Computed values

DFT-HSE06 run on diamond-cubic germanium (Fd-3m, #227), Zn_i center, lowest-energy configuration for each charge state finished: transition level above valence band (+2/+1) = 0.05 eV, pressure coefficient of the transition level's height above the valence band (+2/+1) = 5 meV/GPa, pressure coefficient of the transition level's depth below the conduction band (+2/+1) = 46 meV/GPa
DFT-r2SCAN run on diamond cubic silicon, Au_Si-Sb_Si, total spin moment of 2 μB in the 0 charge state and 1 μB in the -1 charge state (remark: the spin is unsure; this method missed its lab check) finished: transition level above valence band (0/-1) = 0.58 eV, transition level below conduction band (0/-1) = 0.20 eV
r²SCAN with HSE06 band edges run on zinc blende gallium arsenide (F-43m, #216), Ru_i center (remark: a lower state may be missing; spin-orbit coupling matters here, and is left out; less sure for a partly filled d or f shell) finished: transition level above valence band (+1/0) = 0.57 eV, transition level below conduction band (+1/0) = 0.79 eV
DD-r²SCAN run on monoclinic hafnium oxide, C_i center, spin magnetic moments of 1 and 0 μB in charge states +3 and +2, respectively, metastable in charge state +3 (remark: one charge is never the lowest (negative U)) finished: transition level above valence band (+3/+2) = 1.29 eV, transition level below conduction band (+3/+2) = 5.29 eV
HISS run on low quartz (silica), Mg_Si center, total spin moment of 1 μB in the +1 charge state and 0 μB in the 0 charge state (remark: it has rearranged away from the named sites; the same atoms are lower as another defect; this method missed its lab check) finished: transition level above valence band (+1/0) = 1.85 eV, transition level below conduction band (+1/0) = 7.12 eV
DD-r²SCAN run on β-silicon nitride, S_N center, nitrogen site having 3 silicon neighbours, mean distance 1.74 Å, excess of spin-up over spin-down worth 1 μB at charge -2 and 0 μB at charge -3, charge -3 relaxed to a metastable form (remark: it has rearranged away from the named sites; one charge is never the lowest (negative U)) finished: transition level above valence band (-2/-3) = 5.23 eV, transition level below conduction band (-2/-3) = 1.72 eV
DD-RSH-CAM + a hydrogenic model with r²SCAN's band mass run on 3C-silicon carbide, I_C center finished: transition level above valence band (+1/0) = 2.40 eV, transition level below conduction band (+1/0) = 0.04 eV
DFT-HSE06 run on tausonite (strontium titanate), N_O center (remark: the host's gap is unsure; not checked against measurements) finished: transition level above valence band (+3/+2) = 1.13 eV, transition level below conduction band (+3/+2) = 2.20 eV, transition level above valence band (+2/-1) = 1.65 eV, transition level below conduction band (+2/-1) = 1.68 eV